When CaPtAl (P4/nmm) is calculated with HSE (remark: doubtful: it includes the strain energy of another functional's geometry), the formation energy is -1.04 eV per atom. We ran SCAN+rVV10 on Zr4NiZn3 (P4/mmm) (remark: doubtful: it includes the strain energy of another functional's geometry) and found that its formation energy is -0.35 eV per atom. We ran HSE on MoGaO$_{4}$ (I4$_{1}$md) (remark: doubtful: it includes the strain energy of another functional's geometry) and found that its formation energy is -1.86 eV per atom. When Sn6Te5 (C2/m) is calculated with HSE (remark: doubtful: it includes the strain energy of another functional's geometry), the formation energy is -0.10 eV per atom. When NbSn$_{2}$Se$_{3}$S$_{3}$ (Cm) is calculated with PET-OMAD-S (machine-learned potential) (remark: doubtful: it includes the strain energy of another functional's geometry), the formation energy is -0.53 eV per atom. When LaRu$_{2}$Si$_{2}$N (I4/mmm) is calculated with r²SCAN, the formation energy is -1.03 eV per atom. We ran BLYP on PdPt5B4 (C2) (remark: doubtful: it includes the strain energy of another functional's geometry) and found that its formation energy is -0.14 eV per atom. We ran r2SCAN+D3(BJ)-ATM on Mg$_{3}$YSc$_{3}$ (P6$_{3}$/m) and found that its formation energy is 0.00 eV per atom.